Computed values

Q: What does rev-vdW-DF2 give for a 6-atom Cu cluster on bare MgO(100) (unreacted with the surface) (remark: the same calculation in r2SCAN+rVV10 missed its lab check; the flat form isn't level)?
A: The energy of the heaped or upright form less the flat-lying form is -0.39 eV.

Task: estimate the r2SCAN+rVV10 result for Pt_3 cluster on 1L-WSe2 (unreacted adsorbed state) (remark: this method missed its lab check).
Answer: energy of the heaped or upright form less the flat-lying form -0.69 eV

Q: What does r2SCAN+rVV10 give for a 3-atom Cu cluster on β-Si3N4(0001) with 6.0 Si-H and 6.0 NH per nm² (unreacted adsorbed state) (remark: this method missed its lab check; rests on an intact structure that is metastable against reacting with the surface; the flat form may be barely stable, or a saddle)?
A: The energy of the heaped or upright form less the flat-lying form is -0.23 eV.

Task: estimate the RPBE result for a supported Co_2 cluster on bare RuO2(110) (unreacted adsorbed state) (remark: the same calculation in r2SCAN+rVV10 missed its lab check; rests on an intact structure that is metastable against reacting with the surface; the slab's magnetism may be an artefact).
Answer: energy of the heaped or upright form less the flat-lying form 1.22 eV

Q: What does r2SCAN+rVV10 give for cluster of 6 Rh atoms on Cu(111) (unreacted adsorbed state) (remark: this method missed its lab check)?
A: The energy of the heaped or upright form less the flat-lying form is 0.90 eV.

Q: What does RPBE give for a supported Ni_6 cluster on bare TiN(100) (unreacted adsorbed state) (remark: the same calculation in r2SCAN+rVV10 missed its lab check)?
A: The energy of the heaped or upright form less the flat-lying form is -0.80 eV.

Task: estimate the DFT (PBEsol) result for a 6-atom Cu cluster on monolayer MoS2 (unreacted with the surface) (remark: the same calculation in r2SCAN+rVV10 missed its lab check).
Answer: energy of the heaped or upright form less the flat-lying form -0.31 eV

Q: What does rev-vdW-DF2 give for Cu_4 on the (101) surface of α-cristobalite SiO2 bearing 4.9 F atoms per nm² (unreacted adsorbed state) (remark: the same calculation in r2SCAN+rVV10 missed its lab check)?
A: The energy of the heaped or upright form less the flat-lying form is -0.09 eV.

Task: estimate the RPBE result for Rh_2 adsorbed on pristine β-Mo2N(001) (unreacted adsorbed state) (remark: the same calculation in r2SCAN+rVV10 missed its lab check; rests on an intact structure that is metastable against reacting with the surface).
Answer: energy of the heaped or upright form less the flat-lying form 1.71 eV

Q: What does RPBE give for a 6-atom Sn cluster on Ru(0001), with a quarter layer of O in hcp hollows (2×2) (unreacted with the surface) (remark: the same calculation in r2SCAN+rVV10 missed its lab check; a larger cell may hold a lower, longer shape)?
A: The energy of the heaped or upright form less the flat-lying form is 0.73 eV.

Q: What does RPBE give for a 6-atom Ta cluster on bare cubic TaN(100), distorted (unreacted with the surface) (remark: the same calculation in r2SCAN+rVV10 missed its lab check; rests on an intact structure that is metastable against reacting with the surface; a soft, vacancy-free slab, unlike the real crystal)?
A: The energy of the heaped or upright form less the flat-lying form is 0.86 eV.

Task: estimate the rev-vdW-DF2 result for a 4-atom Ag cluster on Si(111), with one CH3 on each top Si atom (unreacted with the surface) (remark: the same calculation in r2SCAN+rVV10 missed its lab check; the flat form may be barely stable, or a saddle).
Answer: energy of the heaped or upright form less the flat-lying form -0.10 eV

Task: estimate the DFT (PBEsol) result for the α-Al2O3(0001)-supported Cu_5 cluster (bare support) (unreacted adsorbed state) (remark: the same calculation in r2SCAN+rVV10 missed its lab check; the flat form isn't level).
Answer: energy of the heaped or upright form less the flat-lying form 0.30 eV

Task: estimate the r2SCAN+rVV10 result for cluster of 6 Pt atoms on Mo(110) (unreacted adsorbed state) (remark: this method missed its lab check).
Answer: energy of the heaped or upright form less the flat-lying form 2.49 eV

Q: What does DFT (PBEsol) give for a 4-atom Bi cluster on single-layer hexagonal BN (unreacted adsorbed state) (remark: the same calculation in r2SCAN+rVV10 missed its lab check)?
A: The energy of the heaped or upright form less the flat-lying form is -1.87 eV.

Task: estimate the rev-vdW-DF2 result for a cluster of 3 Ru atoms on a single layer of 1T-HfS2 (unreacted adsorbed state) (remark: the same calculation in r2SCAN+rVV10 missed its lab check; a much lower form may have been missed; rests on an intact structure that is metastable against reacting with the surface; the heaped form may be barely stable, or a saddle).
Answer: energy of the heaped or upright form less the flat-lying form 4.53 eV

Q: What does RPBE give for a supported Mo_5 cluster on bare TaC(100) (unreacted adsorbed state) (remark: the same calculation in r2SCAN+rVV10 missed its lab check)?
A: The energy of the heaped or upright form less the flat-lying form is -0.34 eV.

Task: estimate the DFT (PBEsol) result for cluster of 4 Al atoms on W(110) (unreacted adsorbed state) (remark: the same calculation in r2SCAN+rVV10 missed its lab check).
Answer: energy of the heaped or upright form less the flat-lying form 1.56 eV

Q: What does DFT (PBEsol) give for a 6-atom Cu cluster on 4H-SiC(0001), with one H on each top Si atom (unreacted with the surface) (remark: the same calculation in r2SCAN+rVV10 missed its lab check; rests on an intact structure that is metastable against reacting with the surface)?
A: The energy of the heaped or upright form less the flat-lying form is 0.08 eV.

Task: estimate the HSE06+D3(BJ)//r2SCAN+rVV10 result for a cluster of 4 Mo atoms on a single layer of 1T-PtSe2 (unreacted adsorbed state) (remark: the same calculation in r2SCAN+rVV10 missed its lab check; rests on an intact structure that is metastable against reacting with the surface; the program warned about an electronic state; the heaped form may be barely stable, or a saddle; the flat form isn't level).
Answer: energy of the heaped or upright form less the flat-lying form -0.07 eV

Task: estimate the HSE06+D3(BJ)//r2SCAN+rVV10 result for Cu_6 cluster on 1L-WS2 (unreacted adsorbed state) (remark: the same calculation in r2SCAN+rVV10 missed its lab check; the flat form isn't level).
Answer: energy of the heaped or upright form less the flat-lying form -0.17 eV

Task: estimate the DFT (PBEsol) result for a supported Au_3 cluster on bare AlN(10-10) (unreacted adsorbed state) (remark: the same calculation in r2SCAN+rVV10 missed its lab check).
Answer: energy of the heaped or upright form less the flat-lying form 0.53 eV

Task: estimate the rev-vdW-DF2 result for a 5-atom Cu cluster on hydroxylated monoclinic HfO2(-111), with 2.3 terminal OH and 2.3 bridging OH per nm² (unreacted adsorbed state) (remark: the same calculation in r2SCAN+rVV10 missed its lab check; the flat form isn't level).
Answer: energy of the heaped or upright form less the flat-lying form 0.19 eV

Q: What does rev-vdW-DF2 give for a cluster of 4 Ti atoms on graphene (unreacted adsorbed state) (remark: the same calculation in r2SCAN+rVV10 missed its lab check)?
A: The energy of the heaped or upright form less the flat-lying form is -0.54 eV.